DFT results

RPBE on rescaled r2SCAN geometries run on VSi2 [P6222], F_i diffusion (remark: not checked against measurements; reaching this path from the most stable site may cost more) finished: classical energy barrier to three-dimensional migration (no ZPE) = 0.48 eV, activation energy for three-dimensional migration including r2SCAN zero-point energy = 0.46 eV
r2SCAN on rescaled RPBE geometries run on Co [Fm-3m], He_i diffusion, FM spin configuration (remark: not checked against measurements; this functional tends to overestimate metals' moments) finished: classical energy barrier to three-dimensional migration (no ZPE) = 0.03 eV, Em for 3D diffusion (incl. RPBE ZPE) = -0.01 eV
PBEsol on rescaled r2SCAN geometries run on Ni2Al3 [P-3m1], S_i diffusion, at the energy minimum S displaces one Ni atom and sits on its lattice site (remark: not checked against measurements; the lowest interstitial has a host atom off its site, which may take a high barrier to reach; in the undisturbed crystal it would dissolve less, bind to vacancies more strongly and perhaps move faster; reaching this path from the most stable site may cost more) finished: classical energy barrier to three-dimensional migration (no ZPE) = 2.72 eV, activation energy for three-dimensional migration including r2SCAN zero-point energy = 2.72 eV
r2SCAN+rVV10 on rescaled r2SCAN geometries run on ScAl [Pm-3m], S_i diffusion (remark: not checked against measurements; the whole cell distorts at a saddle, so it may depend much on the cell's size) finished: classical energy barrier to three-dimensional migration (no ZPE) = 1.12 eV, activation energy for three-dimensional migration including r2SCAN zero-point energy = 1.10 eV